DFT results

crystal  case  theory  shortest non-bonded adsorbate H to surface As distance [Å]  largest adsorption-induced change in N-H bond length [Å]
NH3 adsorbate on a GaAs(100)-(2×2) slab ending in As dimers that each hold one H atom  coverage 0.78 per nm², intact  r2SCAN+rVV10  2.96  0.003